Computed values

Task: estimate the PET-OMAD-S (machine-learned potential) result for rhombohedral Ge9Si (R3m).
Answer: bulk modulus 67 GPa